First-principles data

aqueous cleavage of the Si-H bond of Si-H on the dimer of a nine-atom cage cut from Si(100) and capped with H (a cluster model of silicon) by F⁻, explicit solvation by 3 further H2O, 1 mol dm⁻³ etchant, by an associative mechanism by ωB97M-V/SMD//B3LYP-D4 (remark: this method missed its lab check) -> Gibbs free energy of the reactant complex relative to the separated reactants at 25 °C 34.4 kJ mol⁻¹, free energy of the Si–F bond-forming transition state TS1 relative to the isolated reactants at 25 °C 69.9 kJ mol⁻¹, G(adduct intermediate) − G(separated reactants) at 25 °C 51.8 kJ mol⁻¹, ΔG(separated reactants → TS2) for Si–H bond cleavage with transfer of H at 25 °C 138.4 kJ mol⁻¹
the aqueous cleavage of the Cd-Se bond of Cd(OH)(H2O)2-SeH (a cluster model of CdSe) by acid hydrolysis with H3O⁺, 3 further explicit waters, etchant at 1 mol/L, hydrolysis by ωB97M-V/C-PCM//B3LYP-D4 (remark: this method missed its lab check; includes the metal's uptake of water; the metal may hold too few waters) -> Gibbs free energy of the reactant complex relative to the separated reactants at 25 °C -72.3 kJ mol⁻¹, product-complex free energy at 25 °C, referenced to the free reactants -19.2 kJ mol⁻¹